Calculated properties

DFT (r2SCAN) predicts that a neutral missing As atom (V_As) in Zr5Si2As (space group Fmmm) (32-atom supercell) has an average outward displacement of the defect's nearest neighbors of 0.040 angstrom and a largest atomic shift in the host crystal of 0.075 angstrom.
DFT (r2SCAN) gives a neutral missing Hf atom (V_Hf) in Hf-Nb-Al compound Hf2NbAl (space group P4/mmm) (32-atom supercell) an average outward displacement of the defect's nearest neighbors of -0.079 angstrom and a largest atomic shift in the host crystal of 0.209 angstrom.
DFT (r2SCAN) gives a neutral Pt vacancy (site 5 of 5) in Y2Pt8P (space group Cm) (33-atom cell) an average outward displacement of the defect's nearest neighbors of -0.082 angstrom and a largest atomic shift in the host crystal of 0.142 angstrom.
DFT (r2SCAN) gives a neutral missing N atom (V_N) in titanium zinc nitride (Ti4ZnN2) (space group Cmcm) (42-atom supercell) an average outward displacement of the defect's nearest neighbors of 0.062 angstrom and a largest atomic shift in the host crystal of 0.114 angstrom.